Simulation summary

An O atom (neighbours Ga at 1.81 Å (which has 4 O), Zn at 1.94 Å (4 O), Zn at 1.96 Å (3 O); 2.27 Å from the defect) at an O vacancy (charge +1; the missing O was bonded to 2 Ga and 2 Zn; nearest metals Zn at 1.8 Å, Zn at 1.8 Å, Ga at 2.1 Å, Ga at 2.4 Å and Ga at 3.5 Å) in non-crystalline Ga-Zn oxide of metal composition Ga:Zn = 2:1 was studied in HSE06 on r²SCAN geometries (remark: not checked against measurements; a learned potential made the glass; this form is never the stable one in HSE06), where its Fermi contact coupling A_iso of ¹⁷O equals -83.0 MHz, its principal ¹⁷O HFCC (smallest in magnitude) equals -73.0 MHz, its ¹⁷O hyperfine coupling A_yy (intermediate-magnitude principal value) equals -74.0 MHz and its ¹⁷O hyperfine principal value (largest in magnitude) equals -102 MHz.
Within LAK on r²SCAN geometries, an O atom (neighbours Ga at 1.79 Å (which has 4 O), Ga at 1.92 Å (5 O), In at 2.23 Å (4 O); 3.41 Å from the defect) at an O vacancy with one H 3.9 Å away (charge 0; as H on metal; the missing O was bonded to 1 In, 2 Ga and 1 Zn; the metals nearest to the vacant site are In at 2.0 Å, Zn at 2.3 Å, Zn at 2.4 Å, In at 2.6 Å and Zn at 3.5 Å) in low-density amorphous structure of InGaZnO4 at 5.24 grams per cubic centimetre (remark: not checked against measurements; a learned potential made the glass; it may ionize in a larger cell; this form is never the stable one in HSE06) is found to have a Fermi contact coupling A_iso of ¹⁷O of -43.2 MHz, a principal ¹⁷O HFCC (smallest in magnitude) of -36.3 MHz, a ¹⁷O hyperfine coupling A_yy (intermediate-magnitude principal value) of -37.0 MHz and a ¹⁷O hyperfine principal value (largest in magnitude) of -56.4 MHz.
Within LAK on r²SCAN geometries, an O atom (neighbours In at 2.07 Å (which has 5 O), In at 2.11 Å (6 O), In at 2.11 Å (4 O); 3.25 Å from the defect) at an O vacancy holding one H (charge 0; as H on metal; the missing O was bonded to 3 In; nearest metals In at 2.0 Å, In at 2.0 Å, In at 2.3 Å, Zn at 2.8 Å and Zn at 3.0 Å) in amorphous phase of In-Ga-Zn-O with 4:2:3 cation stoichiometry (remark: not checked against measurements; a learned potential made the glass; it may ionize in a larger cell; this form is never the stable one in HSE06) is found to have a Fermi contact coupling A_iso of ¹⁷O of -58.6 MHz, a principal ¹⁷O HFCC (smallest in magnitude) of -50.5 MHz, a ¹⁷O hyperfine coupling A_yy (intermediate-magnitude principal value) of -50.6 MHz and a ¹⁷O hyperfine principal value (largest in magnitude) of -74.6 MHz.